Computed values

Within DFT (PBEsol), a Ge-for-Al substitution (GeAl) in johachidolite (AlCaB3O7) (substituted fraction x = 1/4) is found to have a total magnetic moment per cell of 1 μB and a largest on-site spin moment of 0.259 μB.

Within rev-vdW-DF2, MoNbS2Se2 (space group #8) is found to have a density of states N(E) averaged over approximately E_F ± 0.2 eV of 0.577 states/eV per atom.

Within HSE06 hybrid DFT, a neutral O monovacancy (VO) (4-fold site) in MnBaS2O8 (space group #148) (relative to the pure elements, supercell of 36 atoms) is found to have a formation energy of 3.1 eV.

AuAg4 (space group R-3m) was studied in DFT (PBEsol), where its formation energy from the elements equals 0.0 eV per atom.